Computed values

At the r²SCAN+D4 level, SbSeOF7 in P21/m shows a computed band gap of 5.41 eV.
At the r2SCAN level, rubidium telluride (Rb₂Te₃) in Immm shows a computed band gap of 0.86 eV.
According to DD-r²SCANH with spin-orbit coupling, Tl₂AgSbSe₄ in I4̄2m has a computed band gap of 1.08 eV.
At the r²SCAN+rVV10 level, cesium tin iodide in C2/m shows a computed band gap of 2.25 eV.
According to r2SCAN, cerium yttrium cobalt boride (CeYCo₆B₄) in P6/mmm has a computed band gap of 0.00 eV.
According to r²SCAN+U, cadmium cobalt oxide (CdCoO₃) in P1̄ has a computed band gap of 1.26 eV.
According to HSE06, Pb(OH)Cl in Pnma has a computed band gap of 4.41 eV.
According to HSE06, NaAuSeS in Cm has a computed band gap of 0.69 eV.
According to PBE, rubidium sodium cobalt hydride (Rb₂NaCoH₆) in Fm3̄m has a computed band gap of 1.17 eV.
At the r²SCAN+U level, magnesium iron oxide (Mg₄Fe₃O₈) in Immm shows a computed band gap of 1.40 eV.
According to r²SCANh, RaAlSiH in P6₃mc has a computed band gap of 0.99 eV.
According to r2SCAN, lanthanum cobalt iridium boride (LaCoIr₃B₄) in P2 has a computed band gap of 0.00 eV.
According to r²SCAN+rVV10, sodium thallium vanadium selenide (NaTl₂VSe₄) in I4̄ has a computed band gap of 1.45 eV.
At the PBE level, D019 Ti₃Sn in P6₃/mmc shows a computed band gap of 0.00 eV.
According to r2SCAN, MgZnSi2P4 in C2 has a computed band gap of 1.63 eV.
According to HSE06, Pb₃S₂I₂ in C2/m has a computed band gap of 1.91 eV.